Computed values

Within HSE06-D3(BJ)//r2SCAN+rVV10, the reaction O-H* + BCl3 + H2O → O-BCl2* + HCl + H2O (first ligand exchange) on α-cristobalite SiO<sub>2</sub>(101) with a single-silanol density of 4.9 nm⁻² (slab area 1.63 nm² per cell) is found to have a computed electronic gap of the thin slab model with its surface states prior to the reaction step of 7.75 eV, a vacuum-referenced highest occupied level of the unreacted slab of -9.19 eV, a vacuum-aligned lowest empty level of the slab before the surface reaction of -1.44 eV, a computed gap between the highest occupied and lowest unoccupied levels of the reacted thin slab (surface states included, any gaseous product removed) of 7.54 eV, an E<sub>HOMO</sub> − E<sub>vac</sub> of the slab after the reaction step with any gaseous product removed of -9.03 eV and a post-reaction slab LUMO (vs. vacuum, any volatile product removed) of -1.49 eV.

The etch step (*N)2(*NH)SiF + FNO(g) → (*N)2SiF2 + *NH(NO) (FNO breaking the Si-N back bond (to *NH)) on β-Si<sub>3</sub>N<sub>4</sub>(0001) slab covered with 6.0 F/nm² and 6.0 NH/nm² (supercell cross-section 1.50 nm²) was studied in HSE06-D3(BJ)//r2SCAN+rVV10 (remark: one edge is a state of the slab's back), where its computed thin-slab bandgap (before the etch step, surface states included) equals 4.98 eV, its vacuum-aligned HOMO level of the starting slab equals -6.93 eV, its LUMO level of the slab before the etch step (E<sub>vac</sub> = 0) equals -1.95 eV and its computed thin-slab band gap including surface states with the products adsorbed equals 4.44 eV.